Calculated properties

* Cd2Ti4N3 (space group P-3m1): r2SCAN shear modulus 80.1 GPa, Young's modulus 205 GPa